Simulation summary

ordered Hf$_{0.5}$Zr$_{0.5}$O$_2$ in Pc, #7, tungsten–aluminum defect pair (W$_\text{Hf}$–Al$_\text{Hf}$), polar orthorhombic phase, Hf and Zr in alternate (001) planes, charge -2, spin 3/2, about C1 symmetry, nucleus: Zr with 7 O at 2.04 to 2.24 Å, 3.39 Å from the atom with the most spin by HSE06 hybrid DFT (remark: hardly checked against measurements for such a metal; the isotropic part is numerically unsure by about 3 MHz; the isotropic part lacks core polarization) → smallest-magnitude principal value of the ⁹¹Zr hyperfine tensor -5.45 MHz, intermediate-magnitude principal value of the ⁹¹Zr hyperfine tensor -6.15 MHz, A(⁹¹Zr) principal value (largest in magnitude) -6.45 MHz
monoclinic zirconia, nickel replacing zirconium, charge -2, spin 1, about C1 symmetry, nucleus: Zr with 7 O at 1.97 to 2.33 Å, 3.8 Å from the atom with the most spin by HSE06 hybrid DFT (remark: hardly checked against measurements for such a metal; the isotropic part is numerically unsure by about 3 MHz; the isotropic part lacks core polarization) → smallest-magnitude principal value of the ⁹¹Zr hyperfine tensor -3.82 MHz, intermediate-magnitude principal value of the ⁹¹Zr hyperfine tensor -4.17 MHz, A(⁹¹Zr) principal value (largest in magnitude) -5.25 MHz
α-quartz SiO2 in P3221, Zr on Si's site next to interstitial Li, charge 0, spin 1/2, about C2 symmetry, nucleus: Zr with 4 O at 1.95 to 2.08 Å, part of the defect and with the most spin by HSE06 hybrid DFT (remark: hardly checked against measurements for such a metal; much of the isotropic part may be the PAW potential's error; the isotropic part is numerically unsure by about 3 MHz; the orbital term is left out, and may be large; the isotropic part lacks core polarization) → smallest-magnitude principal value of the ⁹¹Zr hyperfine tensor -213 MHz, intermediate-magnitude principal value of the ⁹¹Zr hyperfine tensor -254 MHz, A(⁹¹Zr) principal value (largest in magnitude) -260 MHz
zircon-type ZrSiO$_4$, phosphorus–aluminum defect pair (P$_\text{Si}$–Al$_\text{Si}$), charge +1, spin 1/2, about Cs symmetry, nucleus: Zr with 8 O at 2.07 to 2.30 Å, 2.23 Å from the atom with the most spin by HSE06 hybrid DFT (remark: the isotropic part is numerically unsure by about 3 MHz; the isotropic part lacks core polarization) → smallest-magnitude principal value of the ⁹¹Zr hyperfine tensor 7.70 MHz, intermediate-magnitude principal value of the ⁹¹Zr hyperfine tensor 7.82 MHz, A(⁹¹Zr) principal value (largest in magnitude) 9.56 MHz